{"compound": "2×1-reconstructed Ge(001), otherwise H-terminated", "system": "reaction SiH4(g) → SiH3* + H* (dissociative adsorption) at the two atoms of one dimer (bare Ge and bare Ge), lateral cell area of 2.56 nm²", "method": "rev-vdW-DF2//r2SCAN+rVV10", "remark": "not checked against measurements", "E_ads before reaction (negative = bound) [eV]": -0.29, "energy of reaction, from isolated reactants to product [eV]": -1.30}